Relaxed structures from a DFT study of the gas-phase ligand exchange MoH2Cl2 + AlH3 → MoH3Cl + AlH2Cl

They can include metastable forms and fragments. Learned potentials proposed many of the starting structures.

A free molecule (2 Cl, 2 H and 1 Mo atoms, singlet), relaxed in ωB97X-D3(BJ):
5
pbc="F F F"
Mo -0.043 0.043 -0.049
Cl 1.052 1.094 -1.668
Cl -2.229 0.073 0.336
H 0.474 -1.539 -0.009
H 0.745 0.329 1.39

A free molecule (1 Cl, 3 H and 1 Mo atoms, triplet), relaxed in ωB97X-D3(BJ):
5
pbc="F F F"
Mo -0.086 -0.026 0.005
Cl 2.044 0.608 -0.128
H -1.011 1.164 0.753
H -0.72 -0.302 -1.528
H -0.227 -1.444 0.899

A free molecule (1 Cl, 3 H and 1 Mo atoms, singlet), relaxed in ωB97X-D3(BJ):
5
pbc="F F F"
Mo -0.018 0.082 0.027
Cl 0.64 -1.843 -0.865
H -1.613 0.429 -0.371
H 0.005 0.01 1.705
H 0.986 1.322 -0.496

The products' complex (1 Al, 2 Cl, 5 H and 1 Mo atoms, triplet), relaxed in ωB97X-D3(BJ):
9
pbc="F F F"
Mo 0.432 -1.093 0.421
Cl 0.792 -2.931 1.714
Cl 0.571 2.983 0.624
H 1.022 0.239 -0.631
H 0.304 -1.551 -1.161
Al -0.319 1.303 -0.288
H -1.462 1.582 -1.323
H -0.427 0.236 1.147
H -0.913 -0.768 -0.503

The reactants' complex (1 Al, 2 Cl, 5 H and 1 Mo atoms, triplet), relaxed in ωB97X-D3(BJ):
9
pbc="F F F"
Mo -0.765 0.721 0.444
Cl -2.415 1.814 -0.648
Cl 0.1 1.554 2.344
H 0.142 0.564 -1.058
H -1.671 -0.634 0.715
Al 1.123 -0.852 -0.646
H 0.272 -0.702 0.836
H 0.597 -2.099 -1.453
H 2.618 -0.366 -0.533
